| Compound | Symmetry | Functional | Bulk elastic modulus [GPa] |
|---|---|---|---|
| InO | I4/mmm | r²SCAN | 96 |
| Rb2MnTeO6 | P-3m1 | r2SCAN+U | 39 |
| CdBeTe$_{2}$ | I-42d | r²SCAN | 49 |
| Ti2RuAg2 | I4/mmm | r²SCAN | 135 |